Computed values

HISS predicts that yttrium silver silicide (YAgSi) (P6$_3$/mmc, No. 194) has a theoretical band gap of 0.0 eV.